{"compound": "PtPd2Te6", "space_group": "R-3", "method": "r2SCAN+SOC", "DOS within ~0.2 eV of E_F [states/eV per atom]": 0.476}
{"compound": "Hf4AuGeN2", "space_group": "P-6m2", "system": "(11-20) surface, 4.8 Å film", "method": "DFT-LDA", "DOS within ~0.2 eV of E_F [states/eV per atom]": 0.648}
{"compound": "NiGe4", "space_group": "P4/nbm", "system": "(101) surface, 7.6 Å film", "method": "r²SCAN", "remark": "doubtful", "DOS within ~0.2 eV of E_F [states/eV per atom]": 0.309}
{"compound": "GdPdIn (10-10)", "space_group": "P-62m", "system": "d_slab = 19.7 Å", "method": "GGA-PBEsol", "DOS within ~0.2 eV of E_F [states/eV per atom]": 0.894, "spin polarisation near the Fermi level [%]": -14.58, "largest local spin magnetic moment μ_spin [μB]": 7.015}
{"compound": "CoPt2Ni", "system": "(100) thin film, thickness ≈ 9 Å, indexed as {110} in the underlying tetragonal cell, Pd substituted for the outermost Pt", "method": "HSE", "DOS within ~0.2 eV of E_F [states/eV per atom]": 0.245, "spin polarisation near the Fermi level [%]": -18.95, "largest local spin magnetic moment μ_spin [μB]": 2.527}
{"compound": "PdAu2 (11-20)", "space_group": "R-3m", "system": "d_slab = 4.3 Å", "method": "r²SCAN", "remark": "doubtful", "DOS within ~0.2 eV of E_F [states/eV per atom]": 0.640}
{"compound": "Ti3MoPt (001)", "space_group": "Cmcm", "system": "d_slab = 4.4 Å", "method": "GGA-PBEsol", "DOS within ~0.2 eV of E_F [states/eV per atom]": 1.065}
{"compound": "TaNbCrRu", "space_group": "P4mm", "method": "WC", "DOS within ~0.2 eV of E_F [states/eV per atom]": 0.438, "average Fermi velocity [10⁵ m/s]": 3.610}
{"compound": "Ti3Ru4Zn (11-20)", "space_group": "R-3m", "system": "d_slab = 10.7 Å", "method": "HSE", "DOS within ~0.2 eV of E_F [states/eV per atom]": 0.419}
{"compound": "Pd8Au", "space_group": "I4/mmm", "method": "HSE", "DOS within ~0.2 eV of E_F [states/eV per atom]": 1.207}
{"compound": "HfTi2C3 (100)", "space_group": "I4/mmm", "system": "d_slab = 9.4 Å", "method": "BEEF-vdW", "DOS within ~0.2 eV of E_F [states/eV per atom]": 0.328}
{"compound": "Co3Ni2", "space_group": "R-3m", "method": "r²SCAN", "DOS within ~0.2 eV of E_F [states/eV per atom]": 0.911, "spin polarisation near the Fermi level [%]": -71.08, "largest local spin magnetic moment μ_spin [μB]": 1.943}
{"compound": "Ba2CaRuO6 (110)", "space_group": "Fm-3m", "system": "d_slab = 8.8 Å", "method": "GGA-PBEsol", "remark": "not the ground state", "DOS within ~0.2 eV of E_F [states/eV per atom]": 0.235, "spin polarisation near the Fermi level [%]": 77.03, "largest local spin magnetic moment μ_spin [μB]": 1.520}
{"compound": "ScZr2In3 (100)", "space_group": "Cmmm", "system": "d_slab = 13.2 Å", "method": "r²SCAN", "DOS within ~0.2 eV of E_F [states/eV per atom]": 0.844}
{"compound": "YAlSi2", "space_group": "P-3m1", "system": "(10-11) surface, 16.9 Å film", "method": "HSE", "DOS within ~0.2 eV of E_F [states/eV per atom]": 0.241}
{"compound": "NbMoSe3Te", "space_group": "Pmn2_1", "system": "two-dimensional (2D) nanosheet, 2L", "method": "MS-PBEl", "DOS within ~0.2 eV of E_F [states/eV per atom]": 0.794}
{"compound": "SrTaIr (100)", "space_group": "P4/nmm", "system": "d_slab = 4.5 Å", "method": "vdW-DF2", "remark": "doubtful", "DOS within ~0.2 eV of E_F [states/eV per atom]": 1.401}
{"compound": "Cu3Si2 (0001)", "space_group": "R-3m", "system": "d_slab = 9.8 Å", "method": "N12", "DOS within ~0.2 eV of E_F [states/eV per atom]": 0.420}
{"compound": "YCoGe2", "space_group": "Cmcm", "system": "(100) surface, 10.2 Å film", "method": "SG4", "DOS within ~0.2 eV of E_F [states/eV per atom]": 0.796}
{"compound": "InAuZrTe3", "system": "(010) thin film, ~8 Å thick, indexed on the ordered crystal's axes", "method": "MS1", "DOS within ~0.2 eV of E_F [states/eV per atom]": 0.110}
{"compound": "CaZnAl (100)", "space_group": "Imm2", "system": "d_slab = 9.0 Å", "method": "r²SCAN", "remark": "doubtful", "DOS within ~0.2 eV of E_F [states/eV per atom]": 0.603}
{"compound": "Nb5Mo4Ru (110)", "space_group": "P4/mmm", "system": "d_slab = 6.8 Å", "method": "GGA-PBEsol", "DOS within ~0.2 eV of E_F [states/eV per atom]": 1.139}
{"compound": "Ag2CuAl2", "space_group": "R3m", "method": "WC", "DOS within ~0.2 eV of E_F [states/eV per atom]": 0.235}
{"compound": "TaMo7 (10-10)", "space_group": "R-3m", "system": "d_slab = 5.1 Å", "method": "HSE", "DOS within ~0.2 eV of E_F [states/eV per atom]": 0.687}